optB86b-vdW on r2SCAN geometries gives dissolved Mn in RuAl (Pm-3m) (rich limits set by the pure elements or spontaneous vacancies, ignoring other compounds) (remark: the same calculation in r2SCAN missed its lab check; this route is in doubt) an equilibrium activation energy of diffusion by Ru vacancies, from its most stable site (Ru-rich) of 4.48 eV, an equilibrium activation energy of diffusion by Al vacancies, from its most stable site (Ru-rich) of 6.42 eV, an equilibrium activation energy of diffusion by Ru vacancies, from its most stable site (Al-rich) of 2.59 eV and an equilibrium activation energy of diffusion by Al vacancies, from its most stable site (Al-rich) of 9.55 eV.